Computed values

Compound & Space group & Method & Formation energy [eV/atom] & experimental value \\
\hline
rhodochrosite (MnCO3) & R-3c & r2SCAN0 & -1.89 & formation enthalpy = -213.9 kcal/mol, or -1.855 eV/atom (crystalline) \\